The (100) surface plane of Ni$_6$SiS$_2$ (I4mm) (6.9 Å thin film) was studied in PBEsol, where its work function equals 4.8 eV.
A (100) slab of CuAl$_8$ (approx. thickness: 8 Å, orientation: {110} (parent cubic basis)) was studied in PBEsol, where its work function equals 3.9 eV.
Within PBEsol, the (010) surface plane of Ba$_2$Pt$_2$In (C2/c) (9.3 Å thin film) is found to have a work function of 2.7 eV.
Within PBEsol, the (110) surface of BiO2 (C2/c) (15.4 Å film) is found to have a work function of 5.4 eV.
The (101) surface plane of YSc$_2$Pd$_3$ (P4/mmm) (9.4 Å thin film) was studied in optB88-vdW, where its work function equals 3.6 eV.
Within HSE06, the (100) surface plane of YPd$_2$Si (Pnma) (7.3 Å thin film) is found to have a work function of 4.5 eV.
The (11$\bar{2}$0) surface plane of La$_2$SbSe (R$\bar{3}$m) (6.6 Å thin film) was studied in PBEsol, where its work function equals 3.2 eV.
Within r²SCAN, the (10$\bar{1}$0) surface plane of Ti$_2$Ni$_3$Cu$_3$ (R32) (7.8 Å thin film) is found to have a work function of 4.4 eV.
The (100) surface of Fe7Ni3 (C2/m) (6.3 Å film) was studied in PBEsol, where its work function equals 4.4 eV.
The (110) surface plane of CaPb (P4/mmm) (20.1 Å thin film) was studied in r²SCAN, where its work function equals 3.0 eV.
Within r²SCAN, the (110) surface plane of VMn$_2$As (Fm$\bar{3}$m) (4.0 Å thin film) (remark: doubtful) is found to have a work function of 4.5 eV.
Within mBEEF, a (10$\bar{1}$0) slab of Ca$_2$Pd$_4$InSn (≈8-Å-thick layer) is found to have a work function of 3.5 eV.